First-principles data

r2SCAN+rVV10 on r2SCAN geometries gives cleavage fracture on a (111) plane decorated with P_Al substitutional defects in Al in Fm$\bar{3}$m, #225 (3.63 P atoms/nm² (1 per 4 primitive surface cells), charge-neutral supercell, cleaved between atomic layers 2.30 Å apart) (remark: the same calculation in r2SCAN missed its lab check) an E$_{seg}$ per P atom (bulk → relaxed cleavage surface, negative values weaken cohesion) of -0.85 eV and a relative change in relaxed cleavage energy compared with the pristine crystal of -22.3 %.
DFT (PBEsol) predicts that the step along [-12-10] (that of faces tilted towards (0001)) on the (10-11) surface of Ru in P63/mmc (unreconstructed, terrace ending in a close pair of planes, one layer high, from the vicinal (20-23) surface with terraces 10.8 Å wide, lowest-energy edge termination in PBEsol, whose least coordinated atom is Ru with 7 neighbours) has a drop in ledge energy per repeat length on geometry optimization of 90 meV, a broken-bond count per step-edge repeat length (terrace contribution subtracted, neighbour cut-off 3.15 Å) of 1.38, a period along the step edge of 2.69 Å and a step height h of 2.04 Å.
r2SCAN+rVV10 predicts that SF6 adsorbed on bare CoSi2(111), ending in a Si-Co-Si trilayer (coverage 0.91 per nm², intact) (remark: at best metastable, as a reacted form is lower in r2SCAN+rVV10) has a closest-contact distance between adsorbate F and surface Si atoms not bonded to each other of 3.60 Å and a largest change in sulfur-fluorine bond length on adsorption of 0.002 Å.
r2SCAN+rVV10 gives the short-circuited TiN(111)/wz-Al$_{0.67}$Sc$_{0.33}$N(0001)/TiN(111) heterostructure with each electrode terminated by its Ti plane (8 cation planes thick, ordered alloy with zigzag chains of the rarer cation, rock-salt TiN strained to fit the film, single domain, with 1/3 N added for each outermost cation at its top interface, at the top electrode) (remark: this method missed its lab check; the electrode is strained by up to 5.6%; an interface reacted; carriers spilled into the film in r2SCAN+rVV10, so barriers and fields reflect a pinned band edge, not the interface; includes any change in the interface's bonding) an n-type Schottky barrier for P away from the electrode relative to P toward it of -2.02 eV, a ferroelectric modulation of the electron barrier height after scaling to a thick film (polarisation away from minus towards the electrode) of -1.81 eV and an effective screening length of -0.075 Å.
r2SCAN + T-matrix and Boltzmann transport gives a Ge-for-In substitution in InN (+1 charge state, 1 × 10²⁰ defects per cm³, excluding phonon scattering by free carriers) (remark: this method missed its lab check on dopants that give free carriers; the defect's scattering is probably a little low) a lattice thermal conductivity perpendicular to the c axis at room temperature of 67.6 W/m·K and a lattice thermal conductivity along the c axis at room temperature of 72.0 W/m·K.
ωB97M-V//ωB97X-D3(BJ) gives the gas-phase dissociative ionization e⁻ + Hf(SiMe3)Cl3 → Hf(SiMe3)Cl2 + Cl⁺ + 2 e⁻ (remark: not checked against measurements) a thermochemical threshold E$_{th}$(0 K) of 18.52 eV.
DFT (LDA) gives ZrO$_{2}$ in the polar orthorhombic Pca2_1 structure with La replacing 6.25% of the cations and O vacancies on 1.56% (compensating) and 1.56% (uncompensated) of the O sites (unstressed, one Zr$_{30}$La$_{2}$O$_{62}$ SQS, uniform polarization inversion, polar → tetragonal → reversed polar) (remark: not checked against measurements; an electronic state is unsure) an activation barrier for ferroelectric switching of 44.0 meV per formula unit, an energy of the switched state referenced to the as-built state, dopants staying on the same sites of 42.0 meV per formula unit and a P$_{s}$ along c (ΔP/2) of 43.8 μC/cm².
B2GP-PLYP-D3(BJ)//ωB97X-D3(BJ) gives the gas-phase dissociative ionization e⁻ + TiClBr2 → TiClBr + Br⁺ + 2 e⁻ (remark: not checked against measurements) a thermochemical threshold E$_{th}$(0 K) of 15.49 eV.